Calculated properties

DFT (r2SCAN) predicts that a complex of a vacant Cd site and a substitutional In impurity at the Cd site in zinc blende CdTe (F-43m) (q = -1) (remark: such values missed their lab check, which had only other elements) has a Te 3d binding energy shift relative to defect-free bulk in the initial-state approximation (single atom 1.4 Å from the defect centre) of -0.29 eV, a Te 3d binding-energy shift from the defect-free crystal in the initial-state approximation (average of 2 atoms 3.4 Å from the defect center) of -0.73 eV, a Te 3d binding-energy shift from the defect-free crystal in the initial-state approximation (average of 2 atoms 3.7 Å from the defect center) of 0.05 eV, a Cd 3d binding-energy shift from the defect-free crystal in the initial-state approximation (average of 2 atoms 3.9 Å from the defect center) of -0.26 eV, a Cd 3d binding-energy shift from the defect-free crystal in the initial-state approximation (average of 2 atoms 4.0 Å from the defect center) of -0.32 eV and a Te 3d binding energy shift relative to defect-free bulk in the initial-state approximation (single atom 4.6 Å from the defect centre) of -0.77 eV.